PET-OMAD-S (machine-learned potential) predicts that InN2Sc (space group P3m1) has a bulk elastic modulus of 102 GPa. DFT-PBEsol gives BaCaO8W2 (space group I-4) a bulk elastic modulus of 69 GPa. PET-MAD-S 1.6 (machine-learned potential) gives AlAs3Ga5NP2 (space group Pm) a bulk elastic modulus of 79 GPa. DFT-PBEsol predicts that PbSn4SeTe4 (space group I4/mmm) has a bulk elastic modulus of 48 GPa. rVV10 predicts that aluminum nitride (AlN) (space group P-6m2) has a bulk elastic modulus of 91 GPa. As measured, AlN (P63mc) has a bulk modulus of 205 GPa. MACE-MPA-0 (machine-learned potential) gives BaSrTiSnO6 (space group Pmm2) a bulk elastic modulus of 124 GPa. MACE-MPA-0 (machine-learned potential) gives NbP4Ta3 (space group C2) a bulk elastic modulus of 212 GPa. DFT (LDA) predicts that Cu4Br3Cl (space group P-43m) has a bulk elastic modulus of 64 GPa. SevenNet-0 (machine-learned potential) gives CdCu3Mg2P4 (space group P-42m) a bulk elastic modulus of 81 GPa. MACE-MPA-0 (machine-learned potential) predicts that FeSSe (space group Pmn21) has a bulk elastic modulus of 137 GPa. MACE-MPA-0 (machine-learned potential) gives CsPbBrCl2 (space group P4/mmm) a bulk elastic modulus of 21 GPa. DFT-PBE predicts that AlAs4Ga4Sb (space group Imm2) has a bulk elastic modulus of 58 GPa. Stillinger-Weber (force field) gives Zn5SSe2Te2 (space group R3m) a bulk elastic modulus of 86 GPa. EAM (force field) predicts that Fe3Ni4Pt (space group I4/mmm) has a bulk elastic modulus of 174 GPa. EAM (force field) predicts that Ni5Pd3 (space group Pm) has a bulk elastic modulus of 141 GPa. DFT-PBEsol predicts that N2NbTi (space group P-6m2) has a bulk elastic modulus of 304 GPa.